First-principles data

Compound; Functional; F-P bond length in the transition state (breaking bond) [Å]; Modulus of the imaginary harmonic frequency of the transition structure on a rigid slab [cm⁻¹]; net atomic Bader charges summed over the adsorbate in the transition state [e]; ΔE_ZPE‡ for the forward reaction [eV]
dissociation of adsorbed PF into F and P adatoms on Si-terminated IrSi(011) (lattice constants b < a < c); rev-vdW-DF2; 1.75; 91; -0.06; -0.02
PF* + * → F* + P* on Mo(110), with * a surface site; rev-vdW-DF2; 1.75; 122; -0.80; -0.02